ωB97M-V//ωB97X-D3(BJ) run on gaseous B(CO), name: carbonylboron finished: weight of B-centered 2s orbitals in the relaxed anion's excess-electron orbital = 53 %, weight of B-centered 2p orbitals in the relaxed anion's excess-electron orbital = 38 %, added-electron orbital character not attributable to occupied free-atom shells (geometry-optimized anion) = 7 %, r_rms (added-electron orbital, anion at its optimized geometry) = 1.4 Å